CpH(ads) → Cp(ads) + H(ads) on Si-terminated NbSi2(10-12)
functional: harmonic transition-state theory on optB88-vdW//rev-vdW-DF2
remark: the same calculation in rev-vdW-DF2 missed its lab check on barriers; the surface itself rearranges
log10(k1/s⁻¹), forward step, T = 200 °C: 4.3
log10(k1/s⁻¹), forward step, T = 300 °C: 6.0
log10(k1/s⁻¹), forward step, T = 400 °C: 7.2
300 °C reverse rate constant per site at unit coverages, log10(k/s⁻¹): 4.4
log10 of the probability of reaction per surface impingement from the gas at 300 °C: -1.1

Si(100)-(2×1), with one F on each dimer atom, Xe atom (no bond to the surface) of reacted XeF2 (split into Xe (with no bond to the surface) and 2 × F (on Si)), coverage 0.85 per nm²
functional: r2SCAN on r2SCAN+rVV10 geometries
remark: other products may be lower
Bader charge on Xe in the ground state: 0.03 e
Xe Bader charge (core-hole state, incl. hole charge): 0.99 e
adsorbate's uptake of Bader electrons in response to core ionisation (overstates the charge transfer): 0.06

an O vacancy with added 2 H near the interface of amorphous Al2O3 on amorphous InGaZnO4, 5.1 Å into the amorphous Al2O3 from interface 2
functional: HISS
remark: one site in one model; includes a wider rearrangement of the stack; a lower structure may be missing; the passivant doesn't stay bonded at the defect; an unsure charge correction; not checked against measurements
−ΔE for the capture of 2 free H atoms, EF at the VBM of a-InGaZnO4: 11.63 eV
binding energy of 2 H relative to free atoms (positive = bound), with the Fermi level at midgap of amorphous InGaZnO4: 8.08 eV

monoclinic P21/c HfO2, εxx = εyy = -2% referred to the polar phase's (011) plane, this phase's own lowest-energy orientation
functional: r2SCAN+rVV10
remark: not checked against measurements
mean static dielectric constant at fixed strain: 19.4
static permittivity normal to the film (at fixed strain, with its long axis at about 45° to the film's normal, its twofold axis in the film's plane and the normal within its acute angle): 16.9
mean high-frequency relative permittivity: 4.56
minimum principal value of the static relative permittivity tensor at fixed strain: 14.9
intermediate principal value of the clamped static dielectric tensor: 19.7
ε_max^S (static, largest principal value): 23.6

gas-phase reaction WOCl4 + HF → WOFCl3 + HCl
functional: PBE0-D3(BJ)
transition-state imaginary wavenumber (magnitude): 410 cm⁻¹
F-H distance of the breaking bond at the TS: 1.126 Å
W-Cl distance of the breaking bond at the TS: 2.672 Å
forming Cl-H bond length in the transition state: 1.582 Å
forming W-F bond length in the transition state: 2.116 Å

amorphous SiO2 with 4.1 OH per nm², acetylacetone (enol) adsorbed, 1.45 nm² cell, gas at 10 Pa
functional: transition-state theory on rev-vdW-DF2//r2SCAN+rVV10
remark: not checked against measurements; one patch of a glass that a learned potential made; the slab has a lower form
common logarithm of the fraction of sites occupied by the intact molecule at equilibrium at 250 °C, disregarding reactions: -4.4

H-terminated Ge(001)-(2×1) with one monolayer of Si on top, bare only at the reaction site, reaction Cl* + H* → HCl(g) (recombinative desorption) with one atom from each of two neighbouring top atoms that aren't dimerised (SiH-Cl and SiH-H), 2.56 nm² supercell
functional: ωB97M-V//r2SCAN+rVV10
remark: not checked against measurements
net reaction energy to the desorbed, separated products: 1.13 eV
reaction energy to the adsorbed products, before desorption: 0.98 eV
product desorption energy: 0.15 eV

a-Al2O3 with a surface OH coverage of 7.2 per nm², reaction [C6H6N]* + WF6 → F* + [C6H6N]WF5 at a full inhibitor layer of aniline (bound by aniline + OH* → C6H6N* + H2O; 4.5 per nm²), surface cell area 1.11 nm²
functional: optB88-vdW//r2SCAN+rVV10
remark: not checked against measurements; from a constrained structure, not a true saddle; one patch of a glass that a learned potential made; the slab has a lower form; the top may be a constrained point on the way into the layer
ΔE‡ relative to the separated reactants: 1.26 eV
activation barrier relative to the adsorbed state: 1.68 eV

amorphous Si3N4 with 4.3×10¹⁴ cm⁻² NH2 and 4.3×10¹⁴ cm⁻² NH, reaction N-H* + HfI4 → N-HfI3* + HI at a full inhibitor layer of acetylacetone (enol) (bound by Hacac + NH2* → C5H7O2* + NH3; 3.4 per nm²), less one molecule per cell,, surface cell area 1.16 nm², p = 10 Pa
functional: transition-state theory on HSE06-D3(BJ)//r2SCAN+rVV10
remark: not checked against measurements; from a constrained structure, not a true saddle; its edge-sharing tetrahedra may be unusually reactive; one patch of a glass that a learned potential made; the slab has a lower form; with estimated vibrations
log10 of net reaction events per site per second at 150 °C, disregarding competing reactions: -20.6
log10 of net reaction events per site per second at 250 °C, disregarding competing reactions: -14.5
log10 of net reaction events per site per second at 350 °C, disregarding competing reactions: -10.7

reaction AlH(N(CH3)2)2* → AlH(N(CH3)2)* + N(CH3)2* on Al/Rh-terminated RhAl(110)
functional: harmonic transition-state theory on rev-vdW-DF2
remark: this method missed its lab check on barriers
log10(k1/s⁻¹), forward step, T = 200 °C: 5.0
log10(k1/s⁻¹), forward step, T = 300 °C: 6.6
log10(k1/s⁻¹), forward step, T = 400 °C: 7.7
300 °C reverse rate constant per site at unit coverages, log10(k/s⁻¹): 9.7
log10 of the probability of reaction per surface impingement from the gas at 300 °C: 0.0

bare, unpassivated (110) RuAl, Cl atom (in AlCl2; bonded to Al) of reacted AlCl3 (split into AlCl2 (on Ru) and Cl (on Al and Ru)), surface concentration Γ = 1.00 nm⁻²
functional: RPBE ΔSCF on r2SCAN+rVV10 geometries
remark: not checked against measurements; other products may be lower
ΔEB(Cl 2p3/2) relative to Al-bonded Cl in AlCl3 gas with the surface's pre-adsorption work function added: -3.28 eV

the intermediate in the aqueous cleavage of the Si-Ge bond of SiH2(GeH3)-GeH3 (a cluster model of SiGe) by water (helped by HF), 3 further explicit waters, etchant at 1 mol/L, direct path with no adduct; at this point: with the bond broken and a new group on the center
functional: B3LYP-D4/C-PCM
Si-Ge bond distance (bond to the leaving group): 4.207 Å
Si–O bond distance (new bond): 1.689 Å
∠(new ligand–central atom–leaving group): 44 deg

indium monoarsenide (InAs), interstitial Si (Si_i), charge state +2, free-carrier scattering neglected, defect concentration 1 × 10²⁰ cm⁻³
functional: PBEsol (partly with r2SCAN force constants) + T-matrix and Boltzmann transport
remark: the same calculation in r2SCAN missed its lab check on dopants that give free carriers; the defect's scattering is probably a little low; the host's gap nearly or wholly closes in this functional
drop in κ_lat at T = 300 K: 34 %
defect-induced thermal resistivity at 300 K: 25 m K/kW

dissociation of SnBrI2 into SnBrI and I in the gas phase
functional: PBE0-D3(BJ)//ωB97X-D3(BJ)
remark: not checked against measurements
bond dissociation energy (BDE) at 0 K: 1.08 eV

gas-phase dissociation Ga(CH2tBu)Cl2⁺ → Ga(CH2tBu)Cl + Cl⁺
functional: ωB97M-V//ωB97X-D3(BJ)
remark: not checked against measurements
0 K dissociation energy: 7.88 eV

InAs:Te (F-43m, N_Te = 5.6×10²⁰ cm⁻³, 3.12% of As sites), periodic impurity array (q = 0), undoped r2SCAN+rVV10 latt. params., w/o SOC
functional: TASK on r2SCAN geometries
remark: the same calculation in HSE06 missed its lab check
calculated carrier-induced bandgap shift at matched electron density (undoped host, uniform neutralising background): -0.019 eV